formula; symmetry; case; method; ρ(300 K) [micro-ohm cm]
hexagonal Zr₂AlC; P6₃/mmc; lattice fixed to that of Ti₂AlC; PBEsol; 47
α-VIr; Cmmm; -; r2SCAN; 18
tetragonal SrMgAl; P4/nmm; -; PBEsol; 24
orthorhombic YHfAg₄; Cmmm; -; r2SCAN; 19
Ag4Sc; I4/m; -; r2SCAN; 10
cubic Ru₇Al; Fm3̄m; -; PBEsol; 17
rhombohedral V₂Ta₃; R3̄m; lattice fixed to that of V₂Mo₃; PBEsol; 21
tetragonal AgAuIn₄; P4/mmm; -; PBEsol; 8
tetragonal LuB₂C₂; I4/mcm; -; r2SCAN; 17
tetragonal SrAuSi; I4̄m2; -; PBEsol; 79
tetragonal V₂Al; I4/mmm; -; PBEsol; 28
tetragonal ZrTiAg; P4/mmm; -; PBEsol; 41